compound; symmetry; system; theory; remark; result
isolated neutral S–Cd atom pair; -; lowest state found, E_int/Vnn, with Vnn the nuclear repulsion energy; scalar-relativistic r²SCAN; not checked against measurements; "Coulomb screening factor for atoms 1.2 Å apart 0.00499; Coulomb screening factor for atoms 1.3 Å apart 0.00350; Coulomb screening factor for atoms 1.4 Å apart 0.00241; Coulomb screening factor for atoms 1.5 Å apart 0.00159; Coulomb screening factor for atoms 1.6 Å apart 0.000987; Coulomb screening factor for atoms 1.8 Å apart 0.000231"
gas-phase dissociation GaMe(PH3)⁺ → Ga(PH3)⁺ + CH3; -; -; ωB97M-V//ωB97X-D3(BJ); not checked against measurements; dissociation energy D_0 0.91 eV
WF2_ads → WF_ads + F_ads on silicon-terminated tetragonal WSi2(112); -; -; rev-vdW-DF2; -; "TS W···F distance (bond cleavage) 2.00 angstrom; magnitude of the imaginary frequency at the transition state in the rigid-slab approximation 92 cm-1; net adsorbate charge at the transition state from Bader analysis -0.22 e; ZPE correction to Ea,fwd -0.01 eV"
4H-SiC; P63mc, No. 186; iron incorporated on the silicon sublattice (FeSi), 4H polytype, charge +1, spin 3/2, on the hexagonal site of Si, about C3v symmetry, nucleus: Si with 4 C at 1.88 to 1.89 Å, 3.08 Å from the atom with the most spin, mean of 3 alike; r²SCAN on HSE06 geometries; "the ground state is unsure; the isotropic part lacks core polarization"; "Fermi-contact hyperfine coupling a for silicon-29 -1.73 MHz; ²⁹Si anisotropic HFCC A_aniso (A∥ = A_iso + 2A_aniso) -0.83 MHz"
silanol-terminated SiO2 (α-cristobalite, (101) face) with 4.9 single ≡Si–OH sites per nm²; -; "Hf atom (in C9H16HfN2; bonded to 2 N and 5 C, and to O of the surface) of the adsorbed product of the step O-Hf(C5H5)(NMe2)2* + H → O-Hf(C5H5)(NMe2)(NMeCH2)* + H2 (earlier: HfCp(NMe2)3 binds at O-H and loses NMe2 as HNMe2), adsorption density 0.61 nm⁻²"; HSE06 ΔSCF on r²SCAN+rVV10 geometries; "its lab check passed, but had no case like this; its calibration, in a metal, may not carry over; the product may have lower forms; less sure for a transition metal in a compound"; Hf 4f7/2 binding energy (referenced to the vacuum level of the adsorbate-free surface, calibrated to one measured line) 21.10 eV
Al(CH3)2F* → Al(CH3)F* + CH3* on Al/Rh-terminated RhAl(110); -; -; harmonic transition-state theory on RPBE//rev-vdW-DF2; -; "log10 of the forward rate coefficient in s⁻¹ at 200 °C 12.5; log10 of the forward rate coefficient in s⁻¹ at 300 °C 12.5; log10 of the forward rate coefficient in s⁻¹ at 400 °C 12.6; log10 of the reverse reaction rate per site in s⁻¹ at unit coverages and 300 °C 10.6; log10 of the reaction probability per incident gas molecule at 300 °C -0.3"
hexagonal La2O3(0001) hydroxylated to 10.0 OH/nm²; -; reaction O-H* + Hf(NEtMe)4 → O-Hf(NEtMe)3* + HNEtMe (first ligand exchange), 1.20 nm² simulation cell; r²SCAN+rVV10; -; "zero-point vibrational contribution to ΔE_ads in the pre-reaction state 0.03 eV; ZPE contribution to the overall reaction energy, with reactants and products both at infinite separation 0.06 eV"
diamond cubic Si; Fd-3m; interstitial N, neutral, 1 unpaired electron, 1e20 defects/cm³; r²SCAN + T-matrix and Boltzmann transport; "this method missed its lab check; leaves out scattering by the defect's spin or reorientation"; LTC at room temperature with the defect modelled as massless and altering only the interatomic force constants 104 W/m-K
interstitial B at the Al3Sc(111)/Ta-terminated WC-type TaN(0001) interface; -; most stable site, solute coverage 1 atom per 0.87 nm², 1:4 coincidence cell, 0° rotation, TaN strained -1.6% and -1.6%; r2SCAN; an idealized interface, with no sites tried inside the TaN; "nearest Al neighbor distance of the B solute 2.10 angstrom; nearest Ta neighbor distance of the B solute 2.36 angstrom; QTAIM charge of the B solute -3.03 e; Voronoi polyhedral volume of the B solute atom 11.0 Å^3"
ScF3(100) at its fivefold site; -; reaction Sc* + NH3(g) → Sc(NH3)* at a top Sc atom (originally bonded to 5 F), in-plane supercell area: 1.62 nm2; rev-vdW-DF2//r²SCAN+rVV10; not checked against measurements; reaction energy ΔE for taking up the ligand -1.66 eV
octafluorocyclobutane adsorbed on hydroxylated monoclinic HfO2(-111), with 2.3 terminal OH, 2.3 bridging OH and 2.3 H2O per nm²; -; associative (non-dissociative) adsorption at 0.76 nm⁻²; HSE06-D3//r²SCAN+rVV10; not checked against measurements; Ead (negative values indicate attraction to the surface) -0.39 eV
perovskite-phase SrTiO3 with Ba occupying 4 of the Sr sites in 8 formula units; -; one quasi-random cell, (001) film at +1% biaxial strain, space group Ama2, pseudocubic axes a ≤ b, single domain at 0 K and fixed strain; LDA; "the same calculation in r2SCAN+rVV10 missed its lab check; for one orientation of the dopants; the cell is polar, so this may be a frozen ferroelectric's response; omits the quantum motion that keeps real SrTiO3 non-polar"; "minimum principal static relative permittivity 57.5; intermediate principal static relative permittivity 104; ε_static (largest eigenvalue) 212"
a-InGaZnO4; -; In atom (bonded to 6 O at 2.11 to 2.33 Å), quenched sample no. 4, free of defects; r2SCAN; "such values missed their lab check, which had only other elements; a learned potential made the glass"; "¹¹⁵In NMR quadrupolar coupling parameter C_Q -152 MHz; electric field gradient asymmetry parameter 0.71"
the third transition state in the aqueous cleavage of the Si-N bond of Si(NH2)(OH)2-NHSiH3 (a cluster model of silicon nitride) by H3PO4; -; "3 further explicit waters, etchant at 1 mol/L, associative path; at this point: Si-N breaks"; ωB97M-V/SMD//B3LYP-D4; -; "bond order (Wiberg) of the Si–N linkage to the departing fragment 0.14; IAO partial charge of the central Si 1.90 e; IAO partial charge of the leaving nitrogen atom -1.00 e"
free-standing (001) slab of polar orthorhombic (Pca21) Hf0.5Zr0.5O2 with 6 cation layers; -; polar axis along c, alternating Hf/Zr layers, substitution of 2 F for one O, 1 per face per 26 Å² cell, face polarity labels taken from the as-cut slab; HSE06 on r²SCAN+rVV10 geometries; not checked against measurements; total energy of the corresponding bulk phase relative to the bulk m-phase (P21/c) 67.1 meV per cation
In-Zn-O in the amorphous phase (In:Zn at. ratio 2:1); -; "O atom (bonded to 2 In and 1 Zn; 3.70 Å from the defect) at an O vacancy holding one H (charge -1; as H on metal; the missing O was bonded to 3 In; nearest metals In at 2.0 Å, In at 2.0 Å, In at 2.2 Å, In at 3.3 Å and In at 3.8 Å)"; r2SCAN; "not checked against measurements; a learned potential made the glass; the structure isn't a minimum in HSE06; it may ionize in a larger cell; metals trap two of the electrons, and in HSE06 such forms are almost never as stable as charge +1; includes a lasting rearrangement of the glass; without the cell's charged background, about 0.2 eV higher per unit of positive charge; with the core hole its sign may differ"; "initial-state O 1s core-level binding energy shift relative to the O average in the defect-free film -0.23 eV; O 1s binding energy shift in the initial-state approximation, relative to the same atom without the defect -0.13 eV"
Mo(110)-(2×1) with 0.5 ML of O in threefold hollow sites; -; intact adsorbed WF6, adsorption density 0.89 nm⁻²; r²SCAN on r²SCAN+rVV10 geometries; -; adsorbate-modified work function 5.78 eV
an N dangling bond (backed by two Si and one Ga) near the interface of Si3N4 on the polar faces of GaN; -; 1.5 Å into the amorphous Si3N4 from interface 1, the Ga face, (0001), of GaN against Si3N4, total charge 0, reaction: N-H → bare N + H on a nearby anion; r²SCAN + transition-state theory with a kT/h prefactor; "one path at one site in one model; not checked against measurements"; "decadic logarithm of the forward rate constant in 1/s, corrected for zero-point energy, at 125 °C 10.1; decadic logarithm of the forward rate constant in 1/s, corrected for zero-point energy, at 400 °C 11.5"
gas-phase reaction Ge2H6 → GeH(GeH3) + H2; -; -; ωB97M-V//PBE0-D3(BJ); not checked against measurements; "molar enthalpy of reaction, Δ_rH_m, at 298 K 153.3 kJ/mol; ΔG_rxn at 298 K and 1 bar 111 kJ/mol; ΔG_rxn at 500 K and 1 bar 82 kJ/mol; ΔG_rxn at 700 K and 1 bar 53 kJ/mol"
Ni adsorbed on free-standing single-layer 2H-MoS2; -; -; r²SCAN+rVV10; such values missed their lab check; "ε(+1/0) − Ev 0.02 eV; Ec − ε(+1/0) 1.74 eV; position of the +1/0 defect transition level relative to E_vac -6.14 eV"
interstitial titanium within the layer of free-standing single-layer 2H-MoTe2; -; -; dielectric-dependent range-separated hybrid r²SCAN; such values missed their lab check; "ε(+1/0) − Ev 0.27 eV; Ec − ε(+1/0) 1.63 eV; position of the +1/0 defect transition level relative to E_vac -5.13 eV; ε(0/−1) − Ev 1.57 eV; Ec − ε(0/−1) 0.33 eV; position of the 0/-1 defect transition level relative to E_vac -3.83 eV"
yttrium- and gallium-doped Pca2_1 ZrO2 with the two dopants on 6.25% and 6.25% of the cation sites respectively and 3.12% of the O sites vacant for charge compensation; -; zero external stress, random alloy modelled by one Zr28Y2Ga2O62 SQS; r²SCAN+rVV10; not checked against measurements; "Hill bulk modulus, BH 202 GPa; shear modulus G (VRH) 84 GPa"
(100) LiF; -; reaction Li* + F* + 2 CO(g) → Li vacancy + LiF(CO)2(g) at a top Li atom (originally bonded to 5 F), in-plane supercell area: 1.18 nm2; HSE06-D3(BJ)//r²SCAN+rVV10; not checked against measurements; overall reaction energy per atom removed 3.56 eV
Li/Zr co-doped rocksalt GaN with 2.08% Li and 4.17% Zr on the cation sites; -; zero external stress, random alloy modelled by one Ga45Zr2LiN48 SQS; r2SCAN; not checked against measurements; a-axis lattice parameter 4.243 angstrom
polar orthorhombic (Pca21) HfO2 with Ba on 3.12% of the cation sites and compensating vacancies on 1.56% of the O sites; -; (111) film at +1% biaxial strain, one quasi-random Hf31BaO63 cell, single domain, axis 1 the long one and 3 along the polarization as counted from fluorite; PBEsol; not checked against measurements; "stiffness coefficient C44 85 GPa; stiffness coefficient C55 77 GPa; stiffness coefficient C66 112 GPa"
Al(CH3)2Cl adsorbed on Al-terminated θ-CuAl2(001) precovered with 21.9 Cu per nm²; -; 1.46 nm² cell; RPBE//rev-vdW-DF2; "the same calculation in rev-vdW-DF2 missed its lab check on clean surfaces; the surface itself rearranges; the layer rearranges into a lower form than its reference; an adsorbed state may be short-lived; it may split as it lands; the layer has a lower arrangement that the search missed; the layer is metastable"; "adsorption energy, with more negative values meaning stronger binding -0.50 eV; coverage-induced change in adsorption energy from the clean surface (positive if weaker) 0.07 eV"
the gas-phase dissociation CrO2Cl(NH2) → CrO2Cl + NH2; -; -; ωB97M-V//ωB97X-D3(BJ); "not checked against measurements; unsure, as CCSD(T) disagrees; the double hybrid and the other functionals disagree"; bond strength (BDE, 0 K) 2.70 eV
a shorted capacitor of wurtzite Ga0.67Sc0.33N (0001) between N-ended WN(0001) electrodes; -; 8 cation planes thick, ordered alloy with zigzag chains of the rarer cation, NiAs-type WN strained to fit the film, abrupt single-domain model; PBEsol on r²SCAN+rVV10 geometries; "not checked against measurements; an electrode reconstructed"; out-of-plane electric field E_film (negative if opposed to the polarization P) -2.4 MV/cm
amorphous oxide with a metal composition of In:Ga:Zn = 10:1:1; -; "O atom (bonded to 2 In and 1 Ga; 2.86 Å from the defect) at an O vacancy holding two H (charge 0; as two H on metals; the missing O was bonded to 3 In; nearest metals In at 1.7 Å, In at 2.3 Å, In at 2.3 Å, In at 3.1 Å and In at 3.6 Å)"; r2SCAN; "such values missed their lab check; a learned potential made the glass"; "¹⁷O C_Q 5.28 MHz; electric field gradient asymmetry parameter 0.55"
[Ru(CN)(H2O)5]²⁺ dissolved in water; -; "octahedral, doublet, ligand bound by 1 C; ligand, in any protonation state: cyanide"; B3LYP-D4/C-PCM with no outer waters; -; "length of the O–H bond to the most positive H atom 0.974 angstrom; zero-point energy (ZPE) 360.0 kJ/mol; coordination number of Ru 6"
polar o-HfO2 with 12.5% of the cations replaced by Al, placed by filling adjacent cation planes normal to its b axis in turn, and 3.12% of the O sites vacant for compensation; -; stress-free Hf28Al4O62 supercell, uniform polarization switching with interchange of the polar and nonpolar layers; HSE06 on r²SCAN+rVV10 geometries; "not checked against measurements; includes an atom's hop to another site; may be too low, as this method's own top may lie elsewhere; another path to the same state is lower"; polarization reversal barrier 47.9 meV per formula unit
gas-phase dissociative electron attachment e⁻ + Zr(SiMe3)Cl3 → Zr(SiMe3)Cl2⁻ + Cl; -; -; B2GP-PLYP-D3(BJ)//ωB97X-D3(BJ); not checked against measurements; thermochemical threshold at 0 K 3.84 eV